First-principles data

Formula; Symmetry; Case; Functional; Remark; ΔEf [eV]
orthorhombic HfO4Sn; Cmmm; neutral antisite Sn on the Hf sublattice (Sn_Hf), -0.75% biaxial strain in the (001) plane ({001} in the parent tetragonal cell), 24-atom supercell, referenced to the pure elements; SevenNet-0+D3(BJ) (machine-learned potential); -; 5.6
tetragonal CGeSi2; P-4m2; neutral antisite Ge on the Si sublattice (Ge_Si), -1% biaxial strain in the (001) plane of the ordered structure, 32-atom supercell, referenced to the pure elements; r²SCAN+rVV10; doubtful: it includes the strain energy of another functional's geometry; 0.5
tetragonal lead titanate; -; neutral vacancy on the Pb sublattice (V_Pb), 30 atoms per supercell, pure elements as reference; MS2; doubtful: it includes the strain energy of another functional's geometry; 4.0
CuAu-ordered InAlAs2; P-4m2; neutral Li interstitial, 32-atom cell, from the pure elements; DFT (PBE); -; 0.2
HfZrO4; P-4m2; neutral Zr interstitial, 24-atom cell, from the pure elements; revPBE; doubtful: it includes the strain energy of another functional's geometry; 4.7
monoclinic Be3Cu; C2/m; neutral vacancy on the Be sublattice (V_Be) (site 2 of 3), supercell size: 24 atoms, chemical potential limit: Cu-rich; PET-OMat-S (machine-learned potential); -; 0.6
Ag5SnPbO6; P312; neutral Pb interstitial, 26-atom cell, from the pure elements; r²SCAN+rVV10; doubtful: it includes the strain energy of another functional's geometry; 0.7
monoclinic ordered Sn0.5Ge0.5; P2_1/m; neutral vacancy on the Ge sublattice (V_Ge) (next to 4 Sn), supercell size: 24 atoms, chemical potential limit: Sn-rich; DFT (PBE); -; 1.3
monoclinic AlGa2N3; Cm; neutral interstitial Cu (Cu_i), 36 atoms per supercell, pure elements as reference; DFT (PBE); -; 6.0
Al3SbP2; Cc; neutral Sb vacancy, 36-atom cell, from the pure elements; DFT (PBE); doubtful; 3.2
trigonal AsGa3In3P5; P3m1; neutral vacancy on the In sublattice (V_In) (next to 4 P), 36 atoms per supercell, pure elements as reference; DFT (LDA); doubtful: it includes the strain energy of another functional's geometry; 4.1
rhombohedral tungsten carbide; R3m; neutral vacancy on the W sublattice (V_W) (site 1 of 2), supercell size: 28 atoms, chemical potential limit: C-rich; PET-MAD-S 1.6 (machine-learned potential); doubtful: it includes the strain energy of another functional's geometry; 2.9